Simulation summary

crystal	symmetry	case	theory	remark	result
NiGa2Sb3	No. 156	-	r²SCAN+rVV10	-	cell volume per atom 24.3 Å³ per atom
Ba2CuTe3	P21/c	-	r²SCAN	-	magnetization M 0.00 μB per atom
Cu2Be2O5	No. 1	-	r²SCAN	-	formation energy per atom -1.63 eV atom⁻¹
Ni2ZrS4	No. 65	-	r²SCAN+rVV10	-	highest magnetic moment on any atom 1.29 μ_B; magnetisation μ0M 0.00 T; energetic preference for ferromagnetism over the lowest-lying alternative ordering -321 meV per magnetic atom
MnTi2GeO6	No. 146	-	r²SCAN+U	-	formation energy per atom -2.56 eV atom⁻¹
Ca3CSe	No. 44	-	r²SCAN	-	magnetization M 0.00 μB per atom
MnCo4Ru2B5	No. 164	-	r²SCAN	-	cell volume per atom 9.8 Å³ per atom
TaPtCu	No. 62	(001) surface	r²SCAN	-	E_vac − EF 5.15 eV
MgB12H9	C2	-	r²SCAN	-	magnetization M 0.00 μB per atom
TaNb3N4	No. 187	-	a learned potential, Reuss's bound at 300 K, on a structure that the potential relaxed and DFT didn't	-	MLFF Reuss bound on the bulk modulus at T = 300 K 333.4 GPa
Tl2SrAs2O7	No. 166	-	AFQMC on cohesion (against r²SCAN)	-	change in cohesive energy on going from DFT to auxiliary-field QMC 0.03 eV atom⁻¹
Ag2ZnSb	No. 139	-	r²SCAN+rVV10	-	calculated density 8.96 g cm⁻³; energy relative to competing phases 165 meV per atom; cohesive energy 2.58 eV atom⁻¹; density of states at the Fermi energy 0.34 per eV per atom
Mn18Be8AlSi27	No. 99	(110) surface, NM calculation	r²SCAN	-	surface formation energy 2.04 J m-2
HfMnSn2	No. 139	-	r²SCAN	the magnetic order is undecided	highest magnetic moment on any atom 3.96 μ_B; magnetisation μ0M 0.01 T; magnitude of the spin polarization at the Fermi level 21 %; energetic preference for ferromagnetism over the lowest-lying alternative ordering -3 meV per magnetic atom
Ag2TiSnO6	No. 59	-	r²SCAN+rVV10	-	highest magnetic moment on any atom 0.45 μ_B; magnetisation μ0M 0.00 T; energetic preference for ferromagnetism over the lowest-lying alternative ordering -12 meV per magnetic atom
Y7NiB13	P-6	-	r²SCAN	-	cell volume per atom 12.5 Å³ per atom
Cs2Rb6AuTl6In5	No. 148	-	r²SCAN+rVV10	-	B0 14 GPa
LiSm2YTe5	C2/m	-	r²SCAN	4f moments left out	magnetization M 0.00 μB per atom
Mn3TiTc2O9	No. 9	(10-2) surface	r²SCAN+U	may be polar	surface formation energy 1.52 J m-2
CsLiMgH4	Pm	-	r²SCAN	-	theoretical band gap Eg 3.79 eV
Sn3NbTe5	No. 143	-	r²SCAN+rVV10	the magnetic order is undecided	highest magnetic moment on any atom 0.64 μ_B; magnetisation μ0M 0.02 T; magnitude of the spin polarization at the Fermi level 23 %; energetic preference for ferromagnetism over the lowest-lying alternative ordering 0.0 meV per magnetic atom
Na2RuF6	No. 136	-	r²SCAN	-	cell volume per atom 13.8 Å³ per atom
Ga5Ge2Bi	No. 6	-	r²SCAN	-	magnetization M 0.00 μB per atom
PdScTe3	No. 194	-	r²SCAN+rVV10	-	cell volume per atom 26.9 Å³ per atom